DFT results

- body-centered cubic K(001), 15.6 Å thick film: PET-OMat-S (machine-learned potential) surface energy 0.1 J/m2; vs measured: K (Im-3m): mean surface energy 0.12 J/m²
- In3AsSb2 in P3m1, No. 156, neutral antimony-site vacancy (V_Sb) (site 1 of 2), 24 atoms/cell: DFT-PBEsol (remark: doubtful) density of states within about 0.4 eV of the Fermi level 0.177 states/eV per atom